First-principles data

## NbWS3Se in C2/m
PBE+D3(BJ) results
calculated band gap: 0.00 eV